DFT results

TaSbS5 (Pm, No. 6) / PBE (remark: doubtful) / electron effective mass m* 0.55 m_0
β-SnS (Cmcm), -2.4% uniaxial strain along [001] / mBJ / electron effective mass m* 0.23 m_0; vs expt.: unstrained SnS (orthorhombic, Pnma): electron mass = 0.45 m_e (density-of-states)
MgO (magnesia) (R-3m, No. 166), +1% isotropic strain within the (0001) plane / PBE / electron effective mass m* 0.38 m_0
HfGe2SiO8 (Pmmm, No. 47) / PBEsol / electron effective mass m* 0.34 m_0
Ge3TiO8 (Immm, No. 71), in the Ge3SiO8 lattice / PBE (remark: doubtful) / electron effective mass m* 1.33 m_0
SnZr2Hf2O10 (R-3m, No. 166) / r²SCAN / electron effective mass m* 1.97 m_0
In2Ga6Se5S3 (P3m1) / PBEsol+D3(BJ) / electron effective mass m* 0.12 m_0
K2SbNbO6 (Pmm2, No. 25), -3% isotropic strain within the (100) plane / PBEsol / electron effective mass m* 0.27 m_0